[RPA+ on HSE06's orbitals] HfO2, B migration by the interstitial mechanism, monoclinic, charge +3 (remark: this method missed its lab check): E_mig for diffusion along [0 0 1] = 0.56 eV
[r2SCAN] BN, Na_i diffusion, hexagonal, 1+ charge state (remark: this method missed its lab check): activation energy for migration in the (0 0 1) plane = 0.36 eV